Calculated properties

Hg₂InSe (110) surface (C2/m), 7.8 Å film by PBEsol+D3(BJ) → computed band gap 0.61 eV
ordered CuInSe₁.₅S₀.₅ (C2) by PET-OMat-S (machine-learned potential) → bulk modulus 56 GPa
SrAu2ZnSn (I-4m2), neutral Zn vacancy, 25-atom cell by r²SCAN → mean outward shift of the defect site's first shell of neighbours 0.129 Å, largest shift of a host atom 0.137 Å
LaAu₆ (C2/c) by r2SCAN+SOC → density of states within about 0.4 eV of the Fermi level 0.358 states/eV per atom
ordered W₀.₄Mo₀.₆S₁.₂Se₀.₈ (Cm), nanosheet, 2 layers by HSE06+D3(BJ) → electron affinity 3.93 eV
Zr₃NiCu₂Al₃ (P31m), Zn_Cu, 1 in 6 by r²SCAN → lattice constant a 6.532 Å, lattice constant c 3.981 Å, mean distance from the doped site to its 9 nearest neighbours 2.737 Å, change in volume per atom 0.499 %
RuRh₄Pt₄ (100) surface (I4/mmm), 4.1 Å film by HSE06 → density of states within about 0.2 eV of the Fermi level 1.246 states/eV per atom
RhNi₃ (111) surface (Pm3̄m), 4.1 Å film by HSE06 → net magnetic moment 1.11 μB/atom
RbTl₂F₇ (100) surface (Cmmm), 13.8 Å film by N12 → electron affinity 6.30 eV
ZrS2Br2 (P-1) by r2SCAN+D3(BJ) (remark: doubtful) → mean electron effective mass 2.66 m_e
YNi₄Zn₈ (C2/m), neutral Zn_Ni, 26-atom cell by r2SCAN+rVV10 → density of states within about 0.4 eV of the Fermi level 0.460 states/eV per atom
Pt3Ni7 (C2/m), (100) surface, 12.8 Å film by r²SCAN → net magnetic moment 0.71 μB/atom